Computed values

Q: What does hybrid DFT (HSE06) give for the (010) surface of Cd2HgO3 (Imm2) (21.7 Å film)?
A: The ionization potential is 6.33 eV.

Q: What does r2SCAN+D3(BJ) give for a sheet of CaSb2F12 (C2) (1 layer)?
A: The ionization potential is 11.24 eV.

Q: What does DFT-PBEsol give for the (010) surface of RbSbS2 (P-1) (9.2 Å film)?
A: The ionization potential is 4.95 eV.

Task: estimate the DFT (r2SCAN) result for the point defect Co_Fe in a sheet of F6FeY (16.7% Co substitution).
Answer: ionization potential 8.38 eV

Q: What does HISS+SOC give for the (11-20) surface of MgPb3S2Se2 (R3m) (4.1 Å film)?
A: The ionization potential is 5.83 eV.

Task: estimate the DFT-PBEsol result for the (010) surface plane of C2CoLa (Cc) (film 10.8 angstroms in thickness).
Answer: ionization potential 3.02 eV

Task: estimate the r2SCAN+D3(BJ) result for a 2D form of PS3Zn (P-1) (1-layer-thick film).
Answer: ionization potential 6.69 eV

Q: What does HISS give for the (010) surface plane of Mg3SSe2 (Immm) (film 10.7 angstroms in thickness)?
A: The ionization potential is 6.02 eV.

Q: What does rVV10 give for a sheet of InCrS3 (Cmc21) (2 layers)?
A: The ionization potential is 6.08 eV.

Task: estimate the DFT-PBEsol result for the (001) surface plane of K2O4U (I4/mmm) (film 13.2 angstroms in thickness).
Answer: ionization potential 4.01 eV

Task: estimate the hybrid DFT (HSE06) result for the (100) surface plane of AgGaS2 (Pmn2_1) (film 7.8 angstroms in thickness).
Answer: ionization potential 6.39 eV

Task: estimate the TASK result for the (010) surface plane of Be2MgSe3 (Cc) (film 5.8 angstroms in thickness).
Answer: ionization potential 5.90 eV

Q: What does hybrid DFT (HSE06) give for the (100) surface plane of Cu2GeS3 (Imm2) (film 3.7 angstroms in thickness)?
A: The ionization potential is 5.66 eV.

Q: What does HISS give for the point defect S_Hf^× in a sheet of Hf2S6Ti (supercell of 36 atoms) (remark: doubtful)?
A: The ionization potential is 7.29 eV.

Q: What does HISS give for the point defect Cl_I (site 1 of 2) in a sheet of I2Zr (1/24 substitution) (remark: doubtful: the step to a band edge, which was taken from another method's bands, may not hold here)?
A: The ionization potential is 4.51 eV.

Q: What does TASK give for the (110) surface plane of OSr2Te (Cmcm) (film 12.2 angstroms in thickness)?
A: The ionization potential is 4.37 eV.

Task: estimate the hybrid DFT (HSE06) result for the (11-20) surface plane of CaSb (R3m) (film 7.2 angstroms in thickness).
Answer: ionization potential 4.03 eV

Q: What does HISS give for a sheet of ZrSSe (P2/m) (3 layers)?
A: The ionization potential is 6.81 eV.

Q: What does DFT-PBEsol give for a 2D form of ClNZr?
A: The ionization potential is 6.47 eV.

Task: estimate the r2SCAN+D3(BJ) result for a 2D form of FGaSe (Pnnm) (2L).
Answer: ionization potential 7.96 eV

Q: What does DFT-PBEsol give for a slab cut parallel to the (0001) plane of Br3La (thickness ≈ 11 Å, I substituted for the outermost Br)?
A: The ionization potential is 6.09 eV.

Task: estimate the DFT (r2SCAN) result for the (100) surface of CaAl2Se4 (I422) (11.2 Å film).
Answer: ionization potential 6.42 eV

Task: estimate the hybrid DFT (HSE06) result for the (11-20) surface plane of BiLaPt (P6_3mc) (film 9.4 angstroms in thickness).
Answer: ionization potential 4.07 eV

Task: estimate the HSE12 result for the (110) surface plane of CsFI (I4/mmm) (film 6.2 angstroms in thickness).
Answer: ionization potential 6.18 eV

Task: estimate the DFT-PBEsol result for the (11-20) surface plane of BeCs4P2 (R-3m) (film 6.0 angstroms in thickness).
Answer: ionization potential 1.70 eV

Task: estimate the N12-SX result for a slab cut parallel to the (10-10) plane of Cd2MgS3 (approximately 10 Å thick, {211} in cubic notation, with mercury replacing the outermost cadmium).
Answer: ionization potential 5.82 eV

Q: What does HISS give for the (110) surface plane of Ca4O5Zn (I4) (film 10.4 angstroms in thickness)?
A: The ionization potential is 4.79 eV.

Q: What does GAM give for a 2D form of PtTe2 (C2/m) (1-layer-thick film)?
A: The ionization potential is 4.59 eV.

Task: estimate the DFT (LDA) result for a slab cut parallel to the (10-11) plane of OSr (with a thickness of about 15 Å).
Answer: ionization potential 4.12 eV

Q: What does hybrid DFT (HSE06) give for the (010) surface plane of Ca4O5Sr (C2/m) (film 3.4 angstroms in thickness)?
A: The ionization potential is 4.50 eV.

Q: What does hybrid DFT (HSE06) give for the (001) surface plane of Bi2SSe2 (Pnma) (film 5.8 angstroms in thickness)?
A: The ionization potential is 5.57 eV.

Q: What does DFT (LDA) give for the (110) surface plane of PRbS3 (Immm) (film 5.4 angstroms in thickness)?
A: The ionization potential is 5.26 eV.